With PET-OMat-S (machine-learned potential), we obtain for copper substituting for gold (CuAu) in In2Au2Sn in No. 164 (1/12 substitution) a substitution energy of 0.7 eV.

Calculations on cadmium substituting for gallium (CdGa) (12-fold site) in CaPtGa5 in No. 123 (1/20 substitution) with PBEsol yield a substitution energy of 0.2 eV.

With HSE06, we obtain for Cu substituting for Ag (site 1 of 2) in Ag2HgBr2I2 in C2 (1 in 10) a substitution energy of 0.1 eV.

With HSE06, we obtain for Hf substituting for Zr in ZrNbV4 in F-43m (1 in 4) (remark: doubtful: it includes the strain energy of another functional's geometry) a substitution energy of -0.2 eV.

Calculations on aluminum substituting for gallium (AlGa) in LaPdGa in No. 187 (1/12 substitution) with TM (remark: doubtful: it includes the strain energy of another functional's geometry) yield a substitution energy of 0.5 eV.

With r2SCAN, we obtain for lithium substituting for tin (LiSn) in 4H-SnS2 (1/8 substitution) (remark: doubtful: it includes the strain energy of another functional's geometry) a substitution energy of 2.8 eV.

With r²SCAN+SOC, we obtain for lead substituting for antimony (PbSb) in CoNi2Sb in No. 123 (1/8 substitution) a substitution energy of 1.3 eV.

Calculations on cadmium substituting for indium (CdIn) in Y2Sc3InN6 in No. 99 (1/4 substitution) with TM (remark: doubtful: it includes the strain energy of another functional's geometry) yield a substitution energy of 1.3 eV.